With DFT (PBE), we obtain for Pb2HgSe3 (lead mercury selenide) [P-3m1, #164] (P = 6 GPa) an a of 4.195 angstrom, a c of 10.01 angstrom, a mass per unit volume of 9.275 g/cm^3, an average nearest-neighbor distance of 2.918 angstrom, a smallest first-neighbour distance of selenium of 2.849 angstrom and a longest Se–neighbour distance in the first coordination sphere of 2.991 angstrom. With DFT (PBE), we obtain for In2B5AlN8 [P3m1, #156] an a of 2.862 angstrom, a c of 19.64 angstrom, a mass per unit volume of 5.038 g/cm^3, an average nearest-neighbor distance of 1.649 angstrom, a smallest first-neighbour distance of nitrogen of 1.479 angstrom and a longest N–neighbour distance in the first coordination sphere of 1.826 angstrom. With DFT (PBEsol), we obtain for Ta3WO8 (tantalum tungsten oxide) [Immm, #71] (P = 20 GPa) an a of 5.500 angstrom, a lattice parameter b of 6.866 angstrom, a c of 6.884 angstrom, a mass per unit volume of 10.92 g/cm^3 and an average nearest-neighbor distance of 1.954 angstrom. With DFT (PBE), we obtain for PtNiGeSi [Pmn21] an a of 3.567 angstrom, a lattice parameter b of 5.509 angstrom, a c of 5.974 angstrom, a mass per unit volume of 10.03 g/cm^3, an average nearest-neighbor distance of 2.394 angstrom and a smallest first-neighbour distance of nickel of 2.433 angstrom.